Simulation summary

Task: estimate the r²SCAN+D3(BJ)-ATM result for substitutional silicon on the carbon site (SiC) (site 1 of 2) in Hf8C4N (space group R-3m, rhombohedral) (on 1 of 8 sublattice sites) (remark: doubtful: it includes the strain energy of another functional's geometry).
Answer: substitutional energy 2.81 eV

Q: What does DFT-HSE06 give for substitutional selenium on the nitrogen site (SeN) (2-fold site) in CaN6 (space group Fddd, orthorhombic) (on 1 of 36 sublattice sites)?
A: The substitutional energy is 3.81 eV.

Q: What does DFT-PBEsol give for substitutional gallium on the aluminum site (GaAl) in Al4RhSrSi2 (space group P4/mmm, tetragonal) (on 1 of 16 sublattice sites)?
A: The substitutional energy is 0.25 eV.

Task: estimate the DFT-HSE06 result for Cr substituting for Zn in zinc-blende ZnS (space group F-43m) (1 in 16) (remark: doubtful: it includes the strain energy of another functional's geometry).
Answer: substitutional energy 0.99 eV

Q: What does DFT-r2SCAN give for I substituting for Te in Sc6CuTe2 (space group P-62m) (1 in 6)?
A: The substitutional energy is 1.30 eV.

Q: What does r²SCAN+rVV10 give for substitutional nitrogen on the oxygen site (NO) (next to 2 Bi and 1 In) in BiInO4 (space group P2/c, monoclinic) (on 1 of 16 sublattice sites)?
A: The substitutional energy is 4.33 eV.

Task: estimate the DFT-PBEsol result for substitutional iridium on the cobalt site (IrCo) (site 1 of 2) in Al4CuNiCo2 (space group Pmm2, orthorhombic) (on 1 of 8 sublattice sites).
Answer: substitutional energy -0.64 eV

Q: What does DFT-HSE06 give for Ga substituting for In in Zr5InPb3 (space group P63/mcm) (1 in 4)?
A: The substitutional energy is -1.01 eV.

Q: What does DFT-HSE06 give for Al substituting for Ga in Y2Ir3Ga (space group R-3m) (1 in 4)?
A: The substitutional energy is -0.54 eV.

Task: estimate the r²SCAN+SOC result for substitutional bismuth on the mercury site (BiHg) (site 1 of 2) in Zn2Hg2Cd3S7 (space group Cm, monoclinic) (on 1 of 6 sublattice sites) (remark: doubtful: it includes the strain energy of another functional's geometry).
Answer: substitutional energy 1.50 eV

Q: What does DFT-HSE06 give for substitutional gallium on the vanadium site (Ga_V) in V2Ni3O8 (space group Cmce, orthorhombic) (on 1 of 4 sublattice sites) (remark: doubtful: it includes the strain energy of another functional's geometry)?
A: The substitutional energy is 6.24 eV.

Task: estimate the PBEsol+SOC result for substitutional tin on the antimony site (SnSb) in ordered TiP0.5Sb0.5 (space group P6_3/mmc, hexagonal) (on 1 of 8 sublattice sites).
Answer: substitutional energy 0.71 eV

Q: What does rev-vdW-DF2 give for substitutional iodine on the tellurium site (ITe) (site 3 of 4) in Mo3TaS4Te4 (space group Pm, monoclinic) (on 1 of 8 sublattice sites) (remark: doubtful: it includes the strain energy of another functional's geometry)?
A: The substitutional energy is -0.43 eV.

Q: What does MACE-MPA-0 (machine-learned potential) give for substitutional magnesium on the scandium site (MgSc) in Al2ScYN4 (space group P2/m, monoclinic) (on 1 of 4 sublattice sites)?
A: The substitutional energy is 1.92 eV.

Task: estimate the DFT-HSE06 result for substitutional zinc on the gallium site (ZnGa) (12-fold site) in Ga5RhLa (space group P4/mmm, tetragonal) (on 1 of 20 sublattice sites).
Answer: substitutional energy 0.32 eV

Q: What does optB88-vdW give for substitutional gold on the hafnium site (AuHf) in HfSe3 (space group P2_1/m, monoclinic) (on 1 of 8 sublattice sites) (remark: doubtful: it includes the strain energy of another functional's geometry)?
A: The substitutional energy is 5.49 eV.